With DFT-HSE06, we obtain for a regular Si atom (as a self-trapping site) near the interface of SiO2 on Si(001) (interface 2, depth 2.3 Å into a-SiO$_2$, 4 oxygen neighbors) (remark: one site in one model) a net spin moment of the cell at charge 0 of 0.00 μ_B.

With DFT-HSE06, we obtain for an N vacancy with added H and F near the interface of Si3N4 on the polar faces of GaN (Ga-face (0001) GaN/a-Si$_3$N$_4$ interface 1, 1.2 Å into the Si$_3$N$_4$) (remark: one site in one model) a net spin moment of the cell at charge +3 of 0.00 μ_B.